Calculated properties

Compound & Space group & System & Theory & Remark & Result \\
\hline
TiO2 (anatase) & - & biaxially strained (001) film, ε = -0.5%, space group I41/amd & DFT (PBEsol) & not checked against measurements & lowest non-acoustic phonon frequency at the gamma point (24-atom cell, LO-TO splitting omitted) 69 cm^-1; highest zone-centre optical phonon frequency in the 24-atom cell without LO-TO splitting 816 cm^-1 \\
wurtzite AlN with Sc on 25% of the cation sites, with the dopants confined to every second basal plane & - & stress-free, Al36Sc12N48 cell & hybrid DFT (HSE06) & the same calculation in r2SCAN+rVV10 missed its lab check & electromechanical coupling coefficient k_t² 12.1 % \\
the reaction Al(CH3)3Cl* → Al(CH3)2Cl* + CH3* on Mo(111) & - & - & harmonic transition-state theory on rev-vdW-DF2 & this method missed its lab check on barriers & log10 of the forward rate coefficient in s⁻¹ at 200 °C 12.3; log10 of the forward rate coefficient in s⁻¹ at 300 °C 12.4; log10 of the forward rate coefficient in s⁻¹ at 400 °C 12.4; log10 of the reverse rate constant in s⁻¹ at 300 °C, per site at unit coverages -0.4 \\
Si-doped wurtzite AlN with Si on 6.25% of cation sites and charge-compensating vacancies on 2.08% of cation sites & - & (0001) thin film under +3% biaxial strain, one quasirandom Al44Si3N48 supercell & r2SCAN+rVV10 & this method missed its lab check & high-frequency dielectric constant perpendicular to the c axis 4.29; high-frequency relative permittivity ε∞ along c 4.42 \\
RP-phase Sr3Ti2O7 with 2 Pb_Sr per 2 f.u. & - & lowest arrangement found, stress-free, space group P-1, the ideal Ruddlesden-Popper cell's axes a ≤ b & r2SCAN+rVV10 & not checked against measurements & lattice parameter a 3.885 angstrom; lattice constant b 3.923 angstrom; c lattice parameter 20.496 angstrom; cell volume divided by the number of formula units 156.07 Å3; average cation–anion–cation bond angle between linked octahedra 172.4 degrees; maximum angular distortion of the unit cell from 90° 2.2 degrees \\
SnF4(001) & - & reaction Sn* + F* + Al(CH3)3(g) → Sn(CH3)* + AlF(CH3)2(g) at a top Sn atom (originally bonded to 6 F), 1.65 nm² cell & r2SCAN+rVV10 & not checked against measurements & reaction energy of the ligand uptake step -2.00 eV \\
SrAg2Si2 & I4/mmm & J ∥ [010] on (101), single crystal, Fuchs-Sondheimer-type diffuse surfaces with p = 0 & r2SCAN + a Boltzmann size-effect model & not checked against measurements; its bulk resistivity comes from a calculation that missed its lab check & 295 K resistivity of a square nanowire, 5 nm × 5 nm cross-section 48.2 micro-ohm cm; 295 K resistivity of a square nanowire, 10 nm × 10 nm cross-section 29.8 micro-ohm cm; 295 K resistivity of a square nanowire, 20 nm × 20 nm cross-section 20.5 micro-ohm cm \\
reaction AlHI(g) + e⁻ → AlH⁻(g) + I(g) & - & - & PBE0-D3(BJ)//ωB97X-D3(BJ) & not checked against measurements & 0 K thermochemical limit for the reaction 2.06 eV \\
bare W(110) against SiOCH (modelled by methylated amorphous SiO2 with 2.8 Si-CH3 and 1.4 OH per nm²) & - & initial uptake of bis(ethylcyclopentadienyl)ruthenium after the inhibitor (dimethylamino)trimethylsilane (100 Pa; a layer with a one-molecule gap in each cell wherever it stays, which leaves SiOCH with none), precursor pressure of 10 Pa & transition-state theory on rev-vdW-DF2//r2SCAN+rVV10 (no better than guessing on published processes) & this method missed its lab check on sticking probabilities; first steps on ideal surfaces, not a film's selectivity; one patch of a glass that a learned potential made; the limits are for a further step that takes 1 s or no time; the slab may have a lower form; this approach missed its lab check on selectivity; uptake on SiOCH may be too high; uptake on W(110) may be too high & lower bound on log10 of the ratio of uptake rates, W(110) to SiOCH, at 150 °C 19.1; upper bound on log10 of the uptake-rate ratio, W(110) to SiOCH, at 150 °C 22.0 \\
a-Al2O3 slab with 7.2 surface OH per nm² & - & reaction [C2H3O2]* + Ru(tmm)(CO)3 → [C2H3O2]Ru(tmm)(CO)2* + CO (Ru(tmm)(CO)3 = tricarbonyl(trimethylenemethane)ruthenium) at a full inhibitor layer of acetic acid (bound by AcOH + OH* → C2H3O2* + H2O; 5.4 per nm²), less one molecule per cell,, simulation cell cross-section 1.11 nm² & r2SCAN+rVV10 & not checked against measurements; one patch of a glass that a learned potential made; the reference layer relaxed to a lower form; the slab has a lower form & reaction energy from the separated reactants to the adsorbed products 0.66 eV; reaction energy to the fully separated products, referenced to the separated reactants 0.89 eV \\
Bi substitutional at the Se site of freestanding single-layer 2H-MoSe2 & - & - & hybrid DFT (HSE06) & such sites, shapes and spins missed their lab check & overall spin moment when the charge is -1 0.0 μB; shortest Bi–Mo bond length, charge state -1 2.82 angstrom; Bader charge of the Bi atom in charge state -1 0.14 e \\
SOCl2 adsorbed on amorphous HfO2 with 6.7 OH per nm² & - & coverage 0.84 per nm², intact & r2SCAN+rVV10 & not checked against measurements; one small patch, and a learned potential made the glass; at best metastable, as a reacted form is lower in r2SCAN+rVV10 & E_ads (negative for stable adsorption) -0.93 eV \\